Sn2SeTe (P4/mmm), +2.25% biaxial strain in the (100) plane, other dimensions held
functional: r²SCAN
nearest-neighbor distance averaged over all atoms: 3.136 angstrom
d<sub>min</sub>(Sn–first shell): 3.136 angstrom
maximum distance from Sn to its first-shell neighbors: 3.178 angstrom